Q: What does r2SCAN give for hexagonal diamond Si (space group P6₃/mmc) (remark: doubtful: it includes the strain energy of another functional's geometry)?
A: The ΔE relative to I-43m is -95.30 meV atom⁻¹.

Q: What does PBE+D3 give for bct In (remark: doubtful: it includes the strain energy of another functional's geometry)?
A: The ΔE relative to I-43m is -13.19 meV atom⁻¹.